gas-phase dissociation Ti(NH2)(NMe2)2 → Ti(NH2)(NMe2) + NMe2 by B2GP-PLYP-D3(BJ)//ωB97X-D3(BJ) (remark: not checked against measurements; a structure keeps a stray imaginary mode) => bond dissociation energy at 0 K 3.65 eV
the gas-phase dissociation OsOCl4 → OsCl4 + O by PBE0-D3(BJ)//ωB97X-D3(BJ) (remark: not checked against measurements; a ground state's spin is unsure) => bond dissociation energy at 0 K 4.49 eV
gas-phase dissociation WOCl4(OMe2) → WOCl3(OMe2) + Cl by PBE0-D3(BJ)//ωB97X-D3(BJ) (remark: not checked against measurements) => bond dissociation energy at 0 K 2.63 eV
WO(OH) + O channel of gas-phase WO2(OH) dissociation by PBE0-D3(BJ)//ωB97X-D3(BJ) (remark: not checked against measurements) => bond dissociation energy at 0 K 7.04 eV
RuCl + H channel of gas-phase RuHCl dissociation by ωB97M-V//ωB97X-D3(BJ) (remark: not checked against measurements; a ground state's spin is unsure) => bond dissociation energy at 0 K 2.25 eV
the gas-phase dissociation Hdmpd → dmpd + H, parent molecule: 2,4-dimethyl-1,3-pentadiene, dmpd: 2,4-dimethylpentadienyl radical by B2GP-PLYP-D3(BJ)//ωB97X-D3(BJ) (remark: not checked against measurements; spin-contaminated) => bond dissociation energy at 0 K 3.56 eV
gas-phase dissociation BBr3(thf) → BBr3 + THF, thf: tetrahydrofuran by ωB97M-V//ωB97X-D3(BJ) (remark: not checked against measurements) => bond dissociation energy at 0 K 0.88 eV
PF2 + F channel of gas-phase PF3 dissociation by CCSD(T)//ωB97X-D3(BJ) (remark: not checked against measurements) => bond dissociation energy at 0 K 5.65 eV
GeCl2(OAc) + Cl channel of gas-phase GeCl3(OAc) dissociation by r2SCAN-D4//ωB97X-D3(BJ) (remark: not checked against measurements) => bond dissociation energy at 0 K 3.66 eV
SiI + H channel of gas-phase SiHI dissociation by CCSD(T)//ωB97X-D3(BJ) (remark: not checked against measurements) => bond dissociation energy at 0 K 3.04 eV
GeH(OH)2 → GeH(OH) + OH (gas phase) by B2GP-PLYP-D3(BJ)//ωB97X-D3(BJ) (remark: not checked against measurements) => bond dissociation energy at 0 K 2.76 eV
AsCl + F channel of gas-phase AsFCl dissociation by B2GP-PLYP-D3(BJ)//ωB97X-D3(BJ) (remark: not checked against measurements) => bond dissociation energy at 0 K 4.33 eV
Ir(PF3)3 + H channel of gas-phase IrH(PF3)3 dissociation by r2SCAN-D4//ωB97X-D3(BJ) (remark: not checked against measurements) => bond dissociation energy at 0 K 3.41 eV
loss of one Mn atom from Mn(OH) to give OH in the gas phase by r2SCAN-D4//ωB97X-D3(BJ) (remark: not checked against measurements) => bond dissociation energy at 0 K 3.80 eV
IrBr3 + O channel of gas-phase IrOBr3 dissociation by B2GP-PLYP-D3(BJ)//ωB97X-D3(BJ) (remark: not checked against measurements) => bond dissociation energy at 0 K 4.43 eV
Co(CO)2 + I channel of gas-phase CoI(CO)2 dissociation by B2GP-PLYP-D3(BJ)//ωB97X-D3(BJ) (remark: not checked against measurements; the double hybrid and the other functionals disagree; spin-contaminated) => bond dissociation energy at 0 K 1.90 eV